Computed values

Within DFT-PBEsol, Pd3Zn8 (C2/m, no. 12) is found to have a density of 9.286 g/cm3, a mean nearest-neighbor separation of 2.617 Å, a cell length a of 8.799 Å, a lattice parameter b of 3.644 Å, a c-axis lattice parameter of 9.659 Å and a cell angle beta (conventional cell) of 103.4 deg.
Within DFT-r2SCAN, HfZr3VO10 (R3m, no. 160) is found to have a density of 6.999 g/cm3, a mean nearest-neighbor separation of 2.136 Å, a cell length a of 3.554 Å, a c-axis lattice parameter of 43.14 Å and a mean V-site bond distance (CN = 8) of 2.092 Å.
antiperovskite Ba3SnO (Pm-3m, no. 221) (under biaxial strain of +1.5% in the (001) plane) was studied in DFT-r2SCAN, where its density equals 5.441 g/cm3, its mean nearest-neighbor separation equals 2.969 Å, its shortest O nearest-neighbour distance equals 2.710 Å, its longest O–X distance (X = first-shell neighbor) equals 2.774 Å and its out-of-plane strain ε⊥ for the (001) orientation equals -0.876 %.
Fe5Sn (Cmmm, no. 65) was studied in DFT-r2SCAN, where its density equals 8.283 g/cm3, its mean nearest-neighbor separation equals 2.520 Å, its cell length a equals 4.104 Å, its lattice parameter b equals 12.07 Å, its c-axis lattice parameter equals 3.221 Å and its mean Sn-site bond distance (CN = 14) equals 2.789 Å.
CoSnBi (R-3m, no. 166) was studied in r2SCAN+D3(BJ), where its density equals 9.958 g/cm3, its mean nearest-neighbor separation equals 2.643 Å, its cell length a equals 4.251 Å, its c-axis lattice parameter equals 24.72 Å and its mean Co-site bond distance (CN = 7) equals 2.657 Å.
Within HSE06+D3, C12H12As2S2 (P-1, no. 2) (under an applied pressure of 3 GPa) is found to have a density of 2.191 g/cm3, a mean nearest-neighbor separation of 1.229 Å and a mean As-site bond distance (CN = 2) of 1.841 Å.
CsLiAgF6 (P-31c) was studied in DFT-r2SCAN, where its density equals 3.784 g/cm3, its mean nearest-neighbor separation equals 2.096 Å, its cell length a equals 5.268 Å, its c-axis lattice parameter equals 13.21 Å and its mean Cs-site bond distance (CN = 6) equals 2.932 Å.
Tl2PdF3I (Amm2) was studied in DFT-HSE06, where its density equals 6.858 g/cm3, its mean nearest-neighbor separation equals 2.318 Å, its cell length a equals 3.997 Å, its lattice parameter b equals 10.40 Å, its c-axis lattice parameter equals 8.143 Å and its mean Tl-site bond distance (CN = 6) equals 2.964 Å.
Within DFT-HSE06, Ge4SOTe2 (Fmm2) is found to have a density of 4.497 g/cm3, a mean nearest-neighbor separation of 2.325 Å, a cell length a of 8.066 Å, a lattice parameter b of 12.08 Å, a c-axis lattice parameter of 9.003 Å and a mean O-site bond distance (CN = 6) of 2.957 Å.
GeC (P63/mmc) was studied in r2SCAN+rVV10, where its density equals 4.363 g/cm3, its mean nearest-neighbor separation equals 1.856 Å, its cell length a equals 3.215 Å, its c-axis lattice parameter equals 7.198 Å and its mean Ge-site bond distance (CN = 3) equals 1.856 Å.
Pt2Cu2Ga (R-3m) was studied in DFT-r2SCAN, where its density equals 14.06 g/cm3, its mean nearest-neighbor separation equals 2.595 Å, its cell length a equals 2.738 Å, its c-axis lattice parameter equals 32.03 Å and its mean Ga-site bond distance (CN = 12) equals 2.653 Å.
Within DFT-HSE06, Sr2BiI (R-3m, no. 166) is found to have a density of 5.113 g/cm3, a mean nearest-neighbor separation of 3.386 Å, a cell length a of 4.922 Å, a c-axis lattice parameter of 23.74 Å and a mean Bi-site bond distance (CN = 6) of 3.302 Å.
HgCoS2 (P63/mmc, no. 194) was studied in DFT-r2SCAN, where its density equals 7.319 g/cm3, its mean nearest-neighbor separation equals 2.337 Å, its cell length a equals 3.372 Å, its c-axis lattice parameter equals 14.91 Å and its mean Hg-site bond distance (CN = 2) equals 2.609 Å.
Within DFT-r2SCAN, Zr4NiIrGe2Si2 (Cm, no. 8) is found to have a density of 8.041 g/cm3, a mean nearest-neighbor separation of 2.533 Å, a cell length a of 10.18 Å, a lattice parameter b of 3.929 Å, a c-axis lattice parameter of 9.604 Å and a cell angle beta (conventional cell) of 118.5 deg.
Tl2YBiS4 (P2/m, no. 10) was studied in DFT-r2SCAN, where its density equals 6.467 g/cm3, its mean nearest-neighbor separation equals 2.889 Å, its cell length a equals 7.076 Å, its lattice parameter b equals 4.064 Å, its c-axis lattice parameter equals 7.813 Å and its cell angle beta (conventional cell) equals 107.4 deg.
CaS2 (C2/c) was studied in DFT-HSE06, where its density equals 2.573 g/cm3, its mean nearest-neighbor separation equals 2.358 Å, its cell length a equals 8.838 Å, its lattice parameter b equals 4.345 Å, its c-axis lattice parameter equals 8.038 Å and its cell angle beta (conventional cell) equals 119.4 deg.
Within rev-vdW-DF2, Sn2VS4Te2 (Cm, no. 8) is found to have a density of 5.081 g/cm3, a mean nearest-neighbor separation of 2.529 Å, a cell length a of 13.20 Å, a lattice parameter b of 3.696 Å, a c-axis lattice parameter of 9.238 Å and a cell angle beta (conventional cell) of 103.1 deg.
PbHg3S2Se2 (Pmm2, no. 25) (Aem2 site ordering) was studied in DFT-HSE06, where its density equals 7.133 g/cm3, its mean nearest-neighbor separation equals 2.640 Å, its cell length a equals 4.311 Å, its lattice parameter b equals 9.090 Å and its c-axis lattice parameter equals 6.125 Å.
IrCo3Ni3 (R3m, no. 160) was studied in DFT-r2SCAN, where its density equals 11.31 g/cm3, its mean nearest-neighbor separation equals 2.470 Å, its cell length a equals 2.550 Å, its c-axis lattice parameter equals 42.64 Å and its mean Ir-site bond distance (CN = 12) equals 2.587 Å.
Ti2Mo2C3 (R-3m, no. 166) was studied in DFT-r2SCAN, where its density equals 6.696 g/cm3, its mean nearest-neighbor separation equals 2.116 Å, its cell length a equals 3.068 Å, its c-axis lattice parameter equals 29.54 Å and its mean Ti-site bond distance (CN = 3) equals 2.067 Å.
Within r2SCAN+D3(BJ), PtNb2S6 (P1, no. 1) is found to have a density of 5.440 g/cm3, a mean nearest-neighbor separation of 2.380 Å, a cell length a of 6.742 Å, a lattice parameter b of 6.773 Å and a c-axis lattice parameter of 8.961 Å.
CoPtSi2 (Pmc21, no. 26) was studied in DFT-r2SCAN, where its density equals 9.769 g/cm3, its mean nearest-neighbor separation equals 2.286 Å, its cell length a equals 3.381 Å, its lattice parameter b equals 5.913 Å, its c-axis lattice parameter equals 5.275 Å and its mean Co-site bond distance (CN = 10) equals 2.505 Å.
Within DFT-PBEsol, Lu2AsTe (P63/mmc) is found to have a density of 9.482 g/cm3, a mean nearest-neighbor separation of 2.830 Å, a cell length a of 4.038 Å, a c-axis lattice parameter of 13.70 Å and a mean Lu-site bond distance (CN = 6) of 2.899 Å.
Within DFT-r2SCAN, C (C2/m, no. 12) is found to have a density of 3.273 g/cm3, a mean nearest-neighbor separation of 1.520 Å, a cell length a of 7.045 Å, a lattice parameter b of 2.515 Å, a c-axis lattice parameter of 4.283 Å and a cell angle beta (conventional cell) of 105.4 deg. When C (phase not stated) is measured, the density is 3.5 g/cm³ (293 K, higher of two allotrope values).